A Cl_{S} (q = 0) center in a sheet of AlSCl (36-atom supercell, referenced to the pure elements) was studied in r2SCAN, where its ΔEf equals 2.58 eV.
A neutral Ti-on-Mo antisite (next to 7 Nb and 1 Ti) in TiNb5Mo6 (Immm) (24-atom cell, from the pure elements) was studied in HSE06 (remark: doubtful: it includes the strain energy of another functional's geometry), where its ΔEf equals 0.09 eV.
A V_{Cu} (q = 0) center in CuI2O6 (#11) (36-atom supercell, referenced to the pure elements) was studied in HSE06+D3(BJ) (remark: doubtful: it includes the strain energy of another functional's geometry), where its ΔEf equals 5.30 eV.
Within PBEsol, a V_{C} (q = 0) center (next to 3 C) in GeSiC3 (#8) (50-atom supercell, referenced to the pure elements) is found to have a ΔEf of 2.17 eV.
Within TM, a V_{Ni} (q = 0) center (site 3 of 4) in CrFe2Ni9 (#123) (48-atom supercell, referenced to the pure elements) (remark: doubtful: it includes the strain energy of another functional's geometry) is found to have a ΔEf of 2.17 eV.
Within rVV10, a V_{S} (q = 0) center (site 1 of 4) in Sn4GeS4Se6 (#156) (45-atom supercell, referenced to the pure elements) (remark: doubtful: the cell, or its vacuum, may be too small for this result) is found to have a ΔEf of -0.55 eV.
A neutral Sc vacancy in Sc4FeRh3 (I4/mmm) (32-atom cell, from the pure elements) was studied in PET-OMat-S (machine-learned potential), where its ΔEf equals 3.87 eV.
A V_{K} (q = 0) center (6-fold site) in K3Pt2O4 (#63) (36-atom supercell, referenced to the pure elements) was studied in BEEF-vdW (remark: doubtful: it includes the strain energy of another functional's geometry), where its ΔEf equals 2.39 eV.
A neutral Ag-on-Ru antisite in RuAgCuO4 (Imma) (28-atom cell, from the pure elements) was studied in r²SCAN+D3(BJ)-ATM (remark: doubtful: it includes the strain energy of another functional's geometry), where its ΔEf equals 3.78 eV.
Within HSE06, a Ca_{Al} (q = 0) center in Ca5Mg4Al (#123) (40-atom supercell, referenced to the pure elements) (remark: doubtful: it includes the strain energy of another functional's geometry) is found to have a ΔEf of 0.66 eV.
Within BEEF-vdW, a B_{i} (q = 0) center in Ca2Ir3PdGe4 (#115) (30-atom supercell, referenced to the pure elements) (remark: doubtful: it includes the strain energy of another functional's geometry) is found to have a ΔEf of 1.38 eV.
Within PBEsol, a V_{La} (q = 0) center (next to 1 Ni and 6 Pt) in La4Pt3Ni (#25) (32-atom supercell, referenced to the pure elements) (remark: doubtful) is found to have a ΔEf of 3.14 eV.